1. In substituting for Ge or Si at the Si$_{0.5}$Ge$_{0.5}$/Si(001) heterointerface, incorporated dose: 1.69x10^14 at/cm2: r2SCAN meta-GGA (remark: the alloy is an ordered stand-in) E$_{rel}$ (Si site, Si$_{0.5}$Ge$_{0.5}$ atomic layer 2, main interface site = 0) 0.00 eV, dopant energy on the Ge sublattice deep inside Si$_{0.5}$Ge$_{0.5}$, relative to the primary interface site 0.04 eV, dopant energy on the Si sublattice deep inside Si$_{0.5}$Ge$_{0.5}$, relative to the primary interface site -0.05 eV
2. Si(110)/CoSi$_2$(110) heterointerface with Al atoms occupying Si sites, incorporated dose: 1.59x10^14 at/cm2: HSE06 hybrid DFT (remark: the contact is strongly strained; an idealized interface; the same calculation in r2SCAN failed its lab check) energy with respect to the main interfacial site when replacing Si in the silicon interior 1.36 eV, E(Si site, 3rd atomic layer of Si) − E(main interface site) 0.98 eV, energy change on moving the impurity from the main interface site to the Si site in the first atomic layer of CoSi$_2$ 0.00 eV, E$_{rel}$ (Si site, CoSi$_2$ atomic layer 2, main interface site = 0) 0.11 eV, dopant energy on the Si sublattice deep inside CoSi$_2$, relative to the primary interface site 0.32 eV
3. interstitial H at the Ti$_3$SiC$_2$(0001)/4H-SiC(0001) interface, incorporated dose: 3.05x10^14 at/cm2: HSE06 hybrid DFT (remark: a nearly equal site gives another shift; an idealized interface; the same calculation in r2SCAN failed its lab check on Si and Ge) interfacial interstitial energy relative to the main interface site 0.00 eV, ΔE (main interface site → interstitial site in bulk Ti$_3$SiC$_2$) 0.08 eV
4. Al in place of Ga or In at the interface of In0.25Ga0.75N on GaN(0001), 2.85×10¹⁴ per cm²: HSE06 hybrid DFT dopant energy on the Ga sublattice deep inside GaN, relative to the primary interface site 0.07 eV, energy change on moving the impurity from the main interface site to the Ga site in the first atomic layer of GaN 0.05 eV, E$_{rel}$ (Ga site, In$_{0.25}$Ga$_{0.75}$N atomic layer 2, main interface site = 0) 0.00 eV, dopant energy on the Ga sublattice deep inside In$_{0.25}$Ga$_{0.75}$N, relative to the primary interface site -0.01 eV
5. Mg in place of Ge or Si at the interface of Ge on Si0.25Ge0.75(001), 1.59×10¹⁴ per cm²: HSE06 hybrid DFT (remark: the alloy is an ordered stand-in) dopant energy on the Si sublattice deep inside Si$_{0.25}$Ge$_{0.75}$, relative to the primary interface site 0.18 eV, energy difference ΔE for Ge-site substitution in the first Ge atomic layer, measured from the main interface site 0.01 eV, energy at the substitutional site in the second Ge atomic layer relative to the main interface site 0.00 eV, energy with respect to the main interfacial site when replacing Ge in the germanium interior -0.03 eV
6. zinc substitution for gallium at the NiAl(001)/GaAs(001) interface, incorporated dose: 1.56x10^14 at/cm2: r2SCAN meta-GGA (remark: a nearly equal site gives another shift; a lone dopant may differ; an idealized interface; this method failed its lab check on Si and Ge) dopant energy on the Ga sublattice deep inside GaAs, relative to the primary interface site 0.61 eV, relative energy (Ga-site substitution in the 6th GaAs atomic layer vs. main interfacial site) 0.47 eV, energy on the Ga site in the fourth atomic layer of GaAs relative to the main interface site 0.32 eV, E$_{rel}$ (Ga site, GaAs atomic layer 2, main interface site = 0) 0.00 eV
7. La_Si at the graded SiO$_2$/Si(001) interface, incorporated dose: 1.69x10^14 at/cm2: HSE06 hybrid DFT (remark: a nearly equal site gives another shift; energies inside the insulator are largely the cost of charging the slab; a lone dopant may differ; an idealized interface; this method failed its lab check) energy with respect to the main interfacial site when replacing Si in the silicon interior 1.64 eV, energy difference ΔE for Si-site substitution in the first Si atomic layer, measured from the main interface site 0.02 eV, relative energy of the impurity substituting for Si at the interface, referenced to the main interface site 0.00 eV
8. Sn_Si substitutional impurity at the CoSi$_2$(001)∥Si(001) interface, half-monolayer Co structure, incorporated dose: 1.69x10^14 at/cm2: r2SCAN meta-GGA (remark: the contact is strongly strained; an idealized interface; this method failed its lab check) energy with respect to the main interfacial site when replacing Si in the silicon interior 0.33 eV, ΔE (substituting for Si in Si atomic layer 7, with respect to the main interfacial site) 0.30 eV, E(Si site, 3rd atomic layer of Si) − E(main interface site) 0.21 eV, energy difference ΔE for Si-site substitution in the first Si atomic layer, measured from the main interface site 0.18 eV, E$_{rel}$ (Si site, CoSi$_2$ atomic layer 2, main interface site = 0) 0.00 eV, dopant energy on the Si sublattice deep inside CoSi$_2$, relative to the primary interface site 1.23 eV
9. substitutional Al on the Ge/Si site at the PtSi(110)/Si$_{0.5}$Ge$_{0.5}$(111) interface, incorporated dose: 1.25x10^14 at/cm2: HSE06 hybrid DFT (remark: an idealized interface; the same calculation in r2SCAN failed its lab check) dopant energy on the Si sublattice deep inside Si$_{0.5}$Ge$_{0.5}$, relative to the primary interface site 1.84 eV, energy relative to the main interface site (Si site, third atomic layer of Si$_{0.5}$Ge$_{0.5}$) 1.68 eV, energy relative to the main interface site (Si site, third atomic layer of PtSi) 0.04 eV, energy on the Si site in the fourth atomic layer of PtSi relative to the main interface site 0.00 eV, dopant energy on the Si sublattice deep inside PtSi, relative to the primary interface site -0.05 eV
10. Be substituting for Ge or Si at the Si$_{0.5}$Ge$_{0.5}$/Si(001) heterointerface, incorporated dose: 1.69x10^14 at/cm2: r2SCAN meta-GGA (remark: the alloy is an ordered stand-in) energy with respect to the main interfacial site when replacing Si in the silicon interior 0.54 eV, energy change on moving the solute from the main interface site to a substitutional site in the 6th Si atomic layer 0.52 eV, E(Si site, 3rd atomic layer of Si) − E(main interface site) 0.46 eV, energy difference ΔE for Si-site substitution in the first Si atomic layer, measured from the main interface site 0.25 eV, energy change on moving the impurity from the main interface site to the Ge site in the first atomic layer of Si$_{0.5}$Ge$_{0.5}$ 0.24 eV, energy change on moving the impurity from the main interface site to the Si site in the first atomic layer of Si$_{0.5}$Ge$_{0.5}$ 0.16 eV
11. Bi_Si at the TiSi(101)/Si(001) interface, incorporated dose: 1.69x10^14 at/cm2: r2SCAN meta-GGA (remark: a nearly equal site gives another shift; an idealized interface; this method failed its lab check) energy with respect to the main interfacial site when replacing Si in the silicon interior 0.78 eV, ΔE (substituting for Si in Si atomic layer 7, with respect to the main interfacial site) 0.69 eV, E(Si site, 3rd atomic layer of Si) − E(main interface site) 0.40 eV, energy at the substitutional site in the second Si atomic layer relative to the main interface site 0.00 eV, energy difference ΔE for Si-site substitution in the first Si atomic layer, measured from the main interface site 0.30 eV, energy change on moving the impurity from the main interface site to the Si site in the first atomic layer of TiSi 0.05 eV
12. Sb in place of Ge at the interface of NiGe(101) on Ge(111), 1.79×10¹⁴ per cm²: HSE06 hybrid DFT (remark: an idealized interface; the same calculation in r2SCAN failed its lab check) energy with respect to the main interfacial site when replacing Ge in the germanium interior 1.31 eV, E(Ge site, 3rd atomic layer of Ge) − E(main interface site) 0.91 eV, energy change on moving the impurity from the main interface site to the Ge site in the first atomic layer of NiGe 0.00 eV, dopant energy on the Ge sublattice deep inside NiGe, relative to the primary interface site 0.54 eV